compound, system, theory, remark, Fermi level below the valence band edge (undoped host with as many holes in jellium) [eV]
InSb (F-43m) with Mg replacing 6.25% of the In atoms (9.0×10²⁰ cm⁻³), "periodic array of neutral dopants, at the undoped r2SCAN+rVV10 lattice, no spin-orbit coupling", LAK on r2SCAN geometries, not checked against measurements, 0.303